r2SCAN+rVV10 run on C9H14Cl3HgN (Ama2) finished: ΔHf = -0.22 eV per atom
DFT-r2SCAN run on Sc2TiAlN (P4/mmm) finished: ΔHf = -1.11 eV per atom
DFT-r2SCAN run on LaNi2SbAs (P4/nmm) finished: ΔHf = -0.85 eV per atom
DFT-r2SCAN run on CrCoIr2 (Amm2) finished: ΔHf = -0.12 eV per atom
DFT-r2SCAN run on PmCoH6 (R-3m) finished: ΔHf = -0.42 eV per atom
DFT-r2SCAN run on Fe3Rh2Pd3 (Pmmm) finished: ΔHf = -0.12 eV per atom
r2SCAN+rVV10 run on Cs5Sb2Br12 (C2/m) finished: ΔHf = -1.37 eV per atom
r2SCAN+rVV10 run on InSnTe2 (R-3m) finished: ΔHf = -0.32 eV per atom
DFT-r2SCAN run on La2MgGa4Al3 (P-4m2) finished: ΔHf = -0.53 eV per atom
DFT-r2SCAN run on Ra2SrPaO6 (C2/m) finished: ΔHf = -3.13 eV per atom
r2SCAN+rVV10 run on RbKGeSe2S (C2/m) finished: ΔHf = -1.05 eV per atom
DFT-r2SCAN run on CuAg7 (R-3m) finished: ΔHf = 0.04 eV per atom
r2SCAN+rVV10 run on K2AgVS4 (Fddd) finished: ΔHf = -1.11 eV per atom
DFT-r2SCAN run on TiV2B2 (P4/mbm) finished: ΔHf = -0.68 eV per atom
r2SCAN+rVV10 run on SrYbI2F2 (P4mm) finished: ΔHf = -3.05 eV per atom
DFT-r2SCAN run on La4Mg3Fe2 (P2/m) finished: ΔHf = 0.04 eV per atom